Calculated properties

Calculations on the band of the bend of CH bonded to two C and Ru (mixed with the C-C stretch of CH bonded to two C and Ru; the highest in wavenumber of 6 such; 2 modes per cell) at the reacting site after the step RuCp2 → Ru(C5H5)* + C5H5* on bare (110)-oriented Ta (computational cell 1.2 nm² in area) with DFT-PBEsol (remark: not checked against measurements; the product may have lower forms) yield an infrared intensity per cell for polarization perpendicular to the surface of 0.1 km/mol. With DD-r2SCAN, we obtain for the Si(C)–H(i) pair in 4H-silicon carbide (at the k site of the C sublattice, magnetization 1 μB (charge state 0) and 0 μB (charge state -1), metastable geometry in charge state 0) (remark: one charge is never the lowest (negative U)) a ΔQ (0/-1) of 0.80 amu^½ Å and a peak atomic displacement for the 0/-1 charge-state pair of 0.09 Å. With ωB97M-V/SMD//B3LYP-D4 with 12 explicit outer waters, we obtain for the binding of H4SiO4 to [Sb(H3SiO4)(OH)2] in water to give [Sb(H3SiO4)2(OH)(H2O)] (ligand, in any protonation state: silicate) (remark: not checked against measurements, and ωB97M-V/SMD's mean absolute error on binding constants is 2.5 log units) a log K at 25 °C of 1.0 and a Δ_rG° at 25 °C of -5.5 kJ/mol. With PBEsol on HSE06 geometries, we obtain for the Na(Mg)–v(O) pair in periclase (magnesia) (charge 0, spin 1/2, about C4v symmetry, nucleus: O with 6 Mg at 2.09 to 2.13 Å, 2.09 Å from the atom with the most spin, mean of 4 alike) a Fermi contact hyperfine coupling a_iso of ¹⁷O of -18.0 MHz, a uniaxial hyperfine constant b of the oxygen-17 nucleus (A∥ = a + 2b) of -3.14 MHz and a site spin magnetisation (Voronoi-cell integration) of 0.023 electrons. With collision-limit rate theory on CCSD(T)//ωB97X-D3(BJ), we obtain for the protolytic elimination of HF from In(NH2)2F + NH3 to form In(NH2)3 in the gas phase (remark: the same calculation in ωB97M-V missed its lab check on rates; no saddle was found, and the real rate may be far lower) a log10 of an upper limit on the rate constant (cm³ molecule⁻¹ s⁻¹) at 100 °C in the high-pressure limit of -17.5, a log10 of an upper limit on the rate constant (cm³ molecule⁻¹ s⁻¹) at 200 °C in the high-pressure limit of -15.8, a log10 of an upper limit on the rate constant (cm³ molecule⁻¹ s⁻¹) at 300 °C in the high-pressure limit of -14.7 and a log10 of an upper limit on the rate constant (cm³ molecule⁻¹ s⁻¹) at 400 °C in the high-pressure limit of -13.8. Calculations on an O atom (bonded to 1 Ga and 3 Zn at 1.87 to 2.08 Å) in gallium zinc oxide (amorphous, 1 Ga per 5 Zn) (defect-free quenched configuration #6) with r2SCAN with semicore states (remark: such values missed their lab check; a learned potential made the glass) yield a ¹⁷O NMR quadrupolar coupling parameter C_Q of -2.88 MHz. With hybrid DFT (HSE06), we obtain for the C(Si)–Li(i) pair in quartz (silicon dioxide) in P3221 (charge 0, spin 1/2, about C1 symmetry, nucleus: Si with 4 O at 1.60 to 1.66 Å, 2.69 Å from the atom with the most spin) (remark: the isotropic part lacks core polarization) a ²⁹Si A-tensor principal component of least magnitude of -11.8 MHz, a ²⁹Si hyperfine parameter A_2 (principal values ordered by magnitude) of -11.9 MHz and a largest-magnitude principal value of the ²⁹Si hyperfine tensor of -16.9 MHz. Calculations on the reaction GeH4(g) + H* → GeH3* + H2(g) (exchange with a surface group; the molecule's H atom bonds to the surface group's H atom, and the rest of the molecule stays on the surface) at a surface N adatom on H-covered AlN(0001)-2×2 with N adatoms (1.00 nm² cell) with transition-state theory on r2SCAN+rVV10 (remark: not checked against measurements) yield a common logarithm of the barrier-crossing frequency per free site, in s⁻¹, from the gas at 1 Torr and 1100 °C of -6.4, a common logarithm of the barrier-crossing frequency per free site, in s⁻¹, from the gas at 1 Torr and 1350 °C of -4.8 and a common logarithm of the barrier-crossing frequency per free site, in s⁻¹, from the gas at 1 Torr and 1600 °C of -3.7.